{"compound": "ordered Mg0.75Hg0.25Se", "space_group": "P-43m", "method": "r²SCAN+rVV10", "mass density [g/cm3]": 4.58, "ΔE vs. competing phases [meV atom⁻¹]": 31, "atomization energy per atom [eV per atom]": 3.26}
{"compound": "RuOsSi4", "space_group": "Cmce", "method": "DFT-r2SCAN", "mass density [g/cm3]": 7.97, "ΔE vs. competing phases [meV atom⁻¹]": -1, "atomization energy per atom [eV per atom]": 6.02}
{"compound": "IrAlGe", "space_group": "F-43m", "method": "DFT-r2SCAN", "mass density [g/cm3]": 9.65, "ΔE vs. competing phases [meV atom⁻¹]": 187, "atomization energy per atom [eV per atom]": 5.37, "total DOS at the Fermi energy [per eV per atom]": 0.51}
{"compound": "GaGe", "space_group": "R-3m", "system": "ISPIN = 1", "method": "DFT-r2SCAN", "mass density [g/cm3]": 5.09, "atomization energy per atom [eV per atom]": 3.20, "total DOS at the Fermi energy [per eV per atom]": 0.402}
{"compound": "HfSnO4", "space_group": "Cmmm", "method": "DFT-r2SCAN", "mass density [g/cm3]": 8.09, "ΔE vs. competing phases [meV atom⁻¹]": 26, "atomization energy per atom [eV per atom]": 6.31}
{"compound": "DyZrPb", "space_group": "P4/nmm", "method": "DFT-r2SCAN", "mass density [g/cm3]": 9.54, "ΔE vs. competing phases [meV atom⁻¹]": -13, "total DOS at the Fermi energy [per eV per atom]": 0.57}
{"compound": "Zr2CoCuGe2", "space_group": "I-42d", "method": "DFT-r2SCAN", "mass density [g/cm3]": 7.33, "ΔE vs. competing phases [meV atom⁻¹]": 45, "atomization energy per atom [eV per atom]": 5.24}
{"compound": "CaMn2N2", "space_group": "P-3m1", "method": "DFT-r2SCAN", "mass density [g/cm3]": 4.68, "ΔE vs. competing phases [meV atom⁻¹]": 63, "atomization energy per atom [eV per atom]": 4.36}
{"compound": "IrBO3", "space_group": "R-3c", "method": "DFT-r2SCAN", "mass density [g/cm3]": 9.05, "ΔE vs. competing phases [meV atom⁻¹]": 102, "atomization energy per atom [eV per atom]": 5.96}
{"compound": "GaAsO4", "space_group": "Cmmm", "measured": "GaAsO4 (hexagonal, P3121): density 4.2 g/cm³", "method": "DFT-r2SCAN", "mass density [g/cm3]": 6.06, "ΔE vs. competing phases [meV atom⁻¹]": 34, "atomization energy per atom [eV per atom]": 4.46}
{"compound": "Ba3La2Ge2Se4", "space_group": "R-3m", "method": "r²SCAN+rVV10", "mass density [g/cm3]": 5.62, "total DOS at the Fermi energy [per eV per atom]": 0.27}
{"compound": "GeS2", "space_group": "Pmc21", "measured": "GeS2 (phase not stated): density 3.01 g/cm³, cohesive energy 3.63 eV per atom (heats of formation)", "method": "r²SCAN+rVV10", "mass density [g/cm3]": 3.29, "atomization energy per atom [eV per atom]": 3.77}
{"compound": "LiGaS2", "space_group": "I-42d", "measured": "LiGaS2 (Pna21): density 2.94 g/cm³ (calculated X-ray density)", "method": "r²SCAN+rVV10", "mass density [g/cm3]": 2.96, "ΔE vs. competing phases [meV atom⁻¹]": -97, "atomization energy per atom [eV per atom]": 3.88}
{"compound": "CaBiTiNbO6", "space_group": "R3", "method": "DFT-r2SCAN", "mass density [g/cm3]": 6.66, "ΔE vs. competing phases [meV atom⁻¹]": 272, "atomization energy per atom [eV per atom]": 5.86, "total DOS at the Fermi energy [per eV per atom]": 0.26}
{"compound": "TaW4Ru", "space_group": "P4mm", "method": "revTPSS", "mass density [g/cm3]": 18.01, "total DOS at the Fermi energy [per eV per atom]": 0.58}
{"compound": "W3Mo2Te6S4", "space_group": "P1", "method": "DFT-r2SCAN", "mass density [g/cm3]": 7.42, "ΔE vs. competing phases [meV atom⁻¹]": 39, "atomization energy per atom [eV per atom]": 4.51}